Computed values

With DFT-PBEsol, we obtain for Mg3Al2N4 (C2/c) (-1.5% biaxial strain in the (010) plane) a lowest optical phonon at the zone centre (negative if imaginary) of 174.5 cm⁻¹, a mean electronic relative permittivity of 4.896 and a long-wavelength refractive index (mean over directions) of 2.213.
Calculations on hexagonal ordered W0.5Mo0.5N (P6_3/mmc, no. 194) with DFT-PBE yield a lowest optical phonon at the zone centre (negative if imaginary) of 75.33 cm⁻¹.
Calculations on cubic Al2 Ni1 (Fm-3m, no. 225) (lattice fixed to that of RhAl2) with DFT-PBEsol yield a lowest optical phonon at the zone centre (negative if imaginary) of 227.4 cm⁻¹.
Calculations on monoclinic ZnSiO3 (zinc metasilicate) (C2/m, no. 12) with MACE-MPA-0 (machine-learned potential) yield a lowest optical phonon at the zone centre (negative if imaginary) of 121.5 cm⁻¹.